r2SCAN+rVV10 gives the ligand transfer F* + HfCl4 → Cl* + HfFCl3, which hands Cl to a top Li atom (originally bonded to 5 F) on LiF(100) (1.18 nm² cell) a length of the new Cl-Li bond in the product of 2.37 Å.